Simulation summary

Calculations on MgNaAgSnS4 (#82) with vdW-DF3-opt2 (remark: doubtful: the cell and its end members may not have kept one structure) yield an energy of mixing from MgAg2SnS4 and MgNa2SnS4 in the I-4 structure of 17.04 meV/atom. With HSE06+D3, we obtain for In2Ga2SSe3 (#8) a volume of 26.7 Å³ per atom. With GGA-PBEsol, we obtain for BaPbZnO2Br2 (#8) a formation energy of -1.74 eV per atom. With r²SCAN, we obtain for CuZn2Ge (#194) a density of states within about 0.2 eV of the Fermi level of 0.312 states/eV per atom.